First-principles data

crystal; symmetry; case; method; remark; result
Ba₅Ga₅Sn; P6̄m2; -; PBEsol+SOC; -; "electrical resistivity along the a axis at 300 K 81 uOhm cm; ρ_c(300 K) 140 uOhm cm"
AgCuPSe₄; I4̄; -; r2SCAN+rVV10; -; "silver phonon band centre 82 cm⁻¹; copper phonon band centre 137 cm⁻¹; phosphorus phonon band centre 340 cm⁻¹; selenium phonon band centre 140 cm⁻¹"
fergusonite LuNbO₄; -; p-type transport; r2SCAN+SOC; -; "S at carrier concentration 1e+18 cm⁻³ and T = 900 K 828 μV/K; S at carrier concentration 1e+19 cm⁻³ and T = 900 K 630 μV/K; S at carrier concentration 1e+20 cm⁻³ and T = 900 K 432 μV/K; S at carrier concentration 1e+21 cm⁻³ and T = 900 K 241 μV/K"
double perovskite La₂MgZrO₆; -; at 600 K; DFT (r2SCAN); -; "phonon thermal conductivity in the a direction inside one 100 nm grain 1.8 W/mK; lattice thermal conductivity along the b axis within a single 100 nm grain 1.6 W/mK; single-grain lattice thermal conductivity κ_l (c axis, 100 nm grain) 1.8 W/mK"
Ca2Pt3CuSi4; P-4m2; -; PBEsol+SOC; -; "Tc with μ* = 0.10 1.6 K; Tc with μ* = 0.16 0.54 K"
K₃B₆O₁₀Br; R3m; -; DFT (r2SCAN); signs depend on the cell's orientation; "NLO coefficient d22 1.11 pm/V; NLO coefficient d33 0.48 pm/V; NLO coefficient d31 -0.02 pm/V"
Zr₂FeNiSb₂; R3m; -; DFT (r2SCAN); signs depend on the cell's orientation; "piezoelectric matrix element e15 (stress-charge form) 0.18 C/m²; piezoelectric matrix element e22 (stress-charge form) 0.47 C/m²; piezoelectric matrix element e31 (stress-charge form) 0.26 C/m²; piezoelectric matrix element e33 (stress-charge form) -0.08 C/m²"
BaB6; Pm-3m; holes; HSE06+SOC; -; "S at carrier concentration 1e+18 cm⁻³ and T = 900 K -27 μV/K; S at carrier concentration 1e+19 cm⁻³ and T = 900 K 156 μV/K; S at carrier concentration 1e+20 cm⁻³ and T = 900 K 269 μV/K; S at carrier concentration 1e+21 cm⁻³ and T = 900 K 122 μV/K"
BeCdGe₂As₄; I4̄; -; DFT (r2SCAN); -; "average total dielectric constant (electronic + ionic) 14.7; mean polar optical phonon energy 32 meV; mean phonon energy 25 meV"
rock-salt SrPo; -; p-type transport; HSE06+SOC; -; "S at carrier concentration 1e+18 cm⁻³ and T = 900 K 558 μV/K; S at carrier concentration 1e+19 cm⁻³ and T = 900 K 362 μV/K; S at carrier concentration 1e+20 cm⁻³ and T = 900 K 178 μV/K; S at carrier concentration 1e+21 cm⁻³ and T = 900 K 63 μV/K"
ilmenite NiTiO₃; -; at 300 K; r2SCAN+U; -; "lattice contribution to the thermal conductivity 12 W/mK; monoisotopic lattice thermal conductivity 12 W/mK; lattice thermal conductivity of a polycrystal with 100 nm grains 7.0 W/mK; phonon thermal diffusivity 4.0 mm²/s; isochoric heat capacity Cv 3.08 MJ/(m³ K); heat-capacity-weighted anharmonic phonon linewidth as a percentage of frequency 2.0"
BaVS₃; Cc; -; DFT (r2SCAN); -; heat capacity per unit mass at constant volume and 298 K 0.397 J g⁻¹ K⁻¹